Task: estimate the PBEsol result for GeC [#187] (-3% (0001) biaxial strain, out-of-plane dimension fixed).
Answer: minimum optical phonon frequency ω_min at the Γ point (imaginary modes negative) 96.02 cm⁻¹